DFT results

The vacancy-N pair (VO–NO) in baddeleyite (zirconia) (in its lowest form at each charge) was studied in DD-r2SCAN (remark: not checked against measurements), where its transition level above valence band (+1/0) equals 4.34 eV, its pressure coefficient of the transition level's height above the valence band (+1/0) equals 0 meV/GPa and its pressure coefficient of the transition level's depth below the conduction band (+1/0) equals 2 meV/GPa.
The reaction Si-H* + Hf(NEtMe)4 → Si-Hf(NEtMe)3* + HNEtMe (ligand exchange on a hydrogen-ended surface) on Si(111) saturated with one H on every outermost Si atom (1.15 nm² cell) was studied in HSE06-D3(BJ)//r2SCAN+rVV10 (remark: not checked against measurements), where its overall barrier (largest rise from any state to a later one, desorption included) equals 0.62 eV.
the reaction SiBr(CH3)3* → Si(CH3)3* + Br* on Mo(110) was studied in RPBE//rev-vdW-DF2 (remark: not checked against measurements), where its reaction energy (each species adsorbed separately) equals -1.23 eV.
The reaction O-[C4H12NSi]* + MoO2Br2 → O-MoOBr2(O[C4H12NSi])* at a full inhibitor layer of bis(dimethylamino)dimethylsilane (bound by SiMe2(NMe2)2 + H* → SiC4H12N* + C2H7N; 1.8 per nm²) on a-Al₂O₃ (7.2 OH/nm²) (1.11 nm² cell, gas at 10 Pa) was studied in transition-state theory on optB88-vdW//r2SCAN+rVV10 (remark: not checked against measurements; from a constrained structure, not a true saddle; one patch of a glass that a learned potential made; the slab has a lower form; with estimated vibrations), where its log10 of the rate constant of the reaction from the adsorbed state in s⁻¹ (400 °C) equals -4.5.
An interstitial Cl atom (Clᵢ) in wurtzite aluminum nitride (charge +1, no free-carrier scattering, 1e20 defects/cm³, averaged over directions) was studied in HSE06 (partly with r2SCAN force constants) + T-matrix and Boltzmann transport (remark: the same calculation in r2SCAN missed its lab check on dopants that give free carriers; the defect's scattering is probably a little low), where its lattice thermal conductivity at 300 K (with only the defect's force-constant change, as if it had no mass) equals 147 W/(m K).
The H-vacancy pair (Hᵢ–Vac_{Si}) in β-silicon nitride (P6₃/m) (charge -3, Cs symmetry) was studied in HSE06 at r2SCAN's lattice, where its bond length H-N (at the defect) equals 1.027 Å and its distance H···N (to the nearest acceptor that the defect's H faces) equals 2.201 Å.
Within r2SCAN+rVV10, one Ru atom on free-standing monolayer 1H-MoS₂ with one S vacancy in the top face, under 2% biaxial tensile strain (remark: this method missed its lab check) is found to have a binding energy (at its deepest site, against the free atom, positive if bound) of 5.01 eV, an energy relative to the free atom (at the transition state for passing through) of -1.78 eV, an energy relative to bulk Ru (at its deepest site) of 1.67 eV, an energy relative to bulk Ru (at the transition state for passing through) of 4.89 eV, an energy relative to an adatom on the pristine sheet (at its deepest site) of -2.04 eV and an energy relative to an adatom on the pristine sheet (at the transition state for passing through) of 1.19 eV.
Within PBE0-D3(BJ), the gas-phase reaction SiCl3(StBu) → SiCl3(SH) + Me2C=CH2 (remark: not checked against measurements) is found to have a reaction enthalpy at 298 K of 86.4 kJ/mol and a reaction entropy at 298 K and 1 bar of 189 J/(mol K).
A substitutional Mo dopant (MoC) in diamond (carbon) (charge -1, 1 unpaired electron, no free-carrier scattering, 1e20 defects/cm³) was studied in r2SCAN + T-matrix and Boltzmann transport (remark: this method missed its lab check on dopants that give free carriers; leaves out scattering by the defect's spin or reorientation; rough, as its electronic state depends on the k-points; the force constants are rough), where its mean phonon-defect scattering rate from the mass change alone (4 THz) equals 3.3 ns⁻¹, its mean phonon-defect scattering rate from the mass change alone (6 THz) equals 40 ns⁻¹, its mean phonon-defect scattering rate from the mass change alone (8 THz) equals 610 ns⁻¹, its mean phonon-defect scattering rate from the mass change alone (12 THz) equals 140 ns⁻¹, its mean phonon-defect scattering rate from the mass change alone (16 THz) equals 65 ns⁻¹ and its mean phonon-defect scattering rate from the mass change alone (24 THz) equals 76 ns⁻¹.
Within r2SCAN+rVV10//rev-vdW-DF2, SiCl-covered Ni-terminated δ-Ni₂Si(100), indexed with b < a < c (1.05 nm² cell) (remark: not checked against measurements; lies above a mixture of thinner and denser layers in rev-vdW-DF2) is found to have a mean formation energy per adsorbate (2.9 per nm², against SiH4(g), HCl(g) and H2(g)) of -1.98 eV and a mean formation energy per adsorbate (3.8 per nm², against SiH4(g), HCl(g) and H2(g)) of -2.00 eV.
Within ωB97M-V//ωB97X-D3(BJ), the gas-phase dissociation HfI(NMe2)2⁺ → Hf(NMe2)2⁺ + I (remark: not checked against measurements) is found to have a dissociation energy at 0 K of 3.52 eV.
Within r2SCAN+rVV10, tetrakis(dimethylamido)hafnium adsorbed on a full inhibitor layer of bis(dimethylamino)dimethylsilane (bound by SiMe2(NMe2)2 → SiC4H12N* + C2H6N*; 1.3 per nm²) on clean C54-TiSi₂(001) (1.57 nm² cell) (remark: the slab has a lower form) is found to have a shortest distance from the molecule's Hf to an inhibitor's H of 3.13 Å and a height of the precursor's Hf above the undisturbed layer's top heavy atom of 3.5 Å.
Within LAK + Boltzmann transport with a constant mean free path, Ca5Pd6Ge6 (Im-3m) (r2SCAN structure) (remark: the same calculation in r2SCAN missed its lab check; the mean Hall coefficient's sign depends on the scattering that is assumed) is found to have an ordinary weak-field Hall coefficient at 295 K (negative if electron-like) of 3.57 ×10⁻¹⁰ m³/C.
Within DFT-r2SCAN, rock salt Al0.75Sc0.25N with Gd on 4.17% of the cation sites (stress-free, one quasi-random Al34Sc12Gd2N48 cell) (remark: not checked against measurements) is found to have a lattice constant a of 4.229 Å.
Mg on the Si site (MgSi) in silicon carbodiimide nitride (Aea2) (with the pure elements as reservoirs) was studied in DFT-HSE06 (remark: not checked against measurements), where its formation energy with Fermi level in mid gap equals 2.12 eV, its most stable charge with Fermi level in mid gap equals -2 e, its formation energy with Fermi level at valence band top (charge 0) equals 5.60 eV, its formation energy with Fermi level at valence band top (charge -1) equals 6.39 eV and its formation energy with Fermi level at valence band top (charge -2) equals 7.93 eV.
Within rev-vdW-DF2, *N₂H₄ → *NH₂NH + *H on Ir(111) predosed with fluorine to 13.6 atoms nm⁻² (1.03 nm² cell) (remark: not checked against measurements) is found to have a reaction energy (each species adsorbed separately) of 1.22 eV.
Ta(NH)Br₃* on the N-terminated ε-TaN(101̄1) surface was studied in optB88-vdW//rev-vdW-DF2 (remark: the same calculation in rev-vdW-DF2 missed its lab check; some starts fell apart, so it may be short-lived), where its formation energy (against Ta(s), HBr(g), NH3(g) and H2(g)) equals -7.64 eV.
the gas-phase reaction InCl(NH2)2 → In(NH2)2 + Cl was studied in CCSD(T)//PBE0-D3(BJ) (remark: not checked against measurements), where its bond dissociation enthalpy at 298 K equals 390.2 kJ/mol.
Mg/Hf co-substituted wurtzite AlN with cation-site fractions of 16.7% Mg and 16.7% Hf ((0001) film at +2% biaxial strain, one quasi-random Al32Mg8Hf8N48 cell) was studied in DFT-r2SCAN (remark: not checked against measurements), where its longitudinal sound speed along c at open circuit equals 7.41 km/s.
Cr on the Si site (CrSi) in zinc-blende GeSi (ordered model, neutral, 2 unpaired electrons, 1e20 defects/cm³) was studied in r2SCAN + T-matrix and Boltzmann transport (remark: this method missed its lab check; leaves out scattering by the defect's spin or reorientation; the real, disordered material conducts heat much less well), where its lattice thermal conductivity at 300 K (with only the defect's mass change) equals 112 W/(m K) and its lattice thermal conductivity at 300 K (with only the defect's force-constant change) equals 53.4 W/(m K).
Within PBE0-D3(BJ) on r2SCAN+rVV10 geometries, the reaction Si-C + HF → Si-F + H-C of one molecule with one Si-C bond in non-crystalline SiC hydrogenated to 42 at.% H (cell formula Si₄₀C₄₄H₆₀) (lowest found in a search over such bonds) (remark: barely checked against measurements; the glass is a bond-switching model; probably about 0.2 eV too low, to judge by coupled cluster on molecules) is found to have a transition-state energy (relative to the free gas and the empty glass) of 0.68 eV.
Within DFT-r2SCAN, a Zn atom (bonded to 3 O; to 4 O without the defect; 2.42 Å from the defect) at an O vacancy (charge 0; the missing O was bonded to 1 Ga and 2 Zn; nearest metals Ga at 1.6 Å, Zn at 1.7 Å, Zn at 2.4 Å, Zn at 2.8 Å and Zn at 2.8 Å) in non-crystalline Ga-Zn oxide of metal composition Ga:Zn = 1:5 (remark: not checked against measurements; a learned potential made the glass; with the core hole its sign may differ) is found to have an initial-state Zn 1s binding-energy shift (relative to its element's mean in the defect-free film) of 0.69 eV and an initial-state Zn 1s binding-energy shift (relative to the same atom without the defect) of 1.08 eV.
Within r2SCAN ΔSCF on r2SCAN+rVV10 geometries, a Ta atom (bonded to 5 F, and to Ni of the surface) of intact adsorbed TaF5 on bare NiAl(110) (coverage 1.08 per nm²) (remark: its lab check passed, but had no case like this; its calibration, in a metal, may not carry over; less sure for a transition metal in a compound) is found to have a core-level Ta 4f7/2 binding energy (from the Fermi level, calibrated to one measured line) of 25.83 eV.
The reaction Zr* + 4 F* + 3 CF3COOH(g) → Zr vacancy + ZrF(CF3COO)3(g) + 3 HF(g) at a top Zr atom (originally bonded to 6 F) on β-ZrF₄ (100) surface (1.54 nm² cell) was studied in r2SCAN+rVV10 (remark: this method missed its lab check on which materials etch), where its overall reaction energy per atom removed equals 3.99 eV.